Simulation summary

Crystal  Space group  Case  Functional  Result
TiGeSi  #63  -  r2SCAN meta-GGA  E_f -0.47 eV atom⁻¹
Pb2Tl2Te3  #166  -  r2SCAN+rVV10  theoretical density 8.32 g/cm³; energy relative to the most stable decomposition products 19 meV atom⁻¹; E_coh 3.05 eV atom⁻¹
Sc2RuAl3  P63/mmc  (11-20) surface  r2SCAN meta-GGA  surface energy σ 1.64 J/m2
Ti4InN3  #194  -  r2SCAN meta-GGA  theoretical density 6.12 g/cm³; energy relative to the most stable decomposition products -14 meV atom⁻¹; E_coh 6.02 eV atom⁻¹; N(E_F) 0.23 per eV per atom
V7Li2Si4S16  #1  -  r2SCAN+rVV10  volume 18.1 Å^3/atom
Ac4GeSe3  #139  -  r2SCAN meta-GGA  incompressibility 62 GPa
HfAg2I2Cl4  #2  -  r2SCAN+rVV10  calculated direct gap E_g^dir 2.71 eV
In2TeS4  I4/m  -  HSE06 hybrid DFT  calculated direct gap E_g^dir 2.71 eV; calculated band-gap energy (incl. SOC) 2.42 eV
TiScLa2Ge2  #71  -  r2SCAN meta-GGA  incompressibility 66 GPa
MoHgTl6P8O16F16  #12  -  HSE06 hybrid DFT  calculated E_gap 2.78 eV
Nb12LiC9O6  #12  -  r2SCAN meta-GGA  volume 11.6 Å^3/atom
ordered Mg0.5Cd0.5S(110)  #33  -  r2SCAN+rVV10  surface energy σ 0.63 J/m2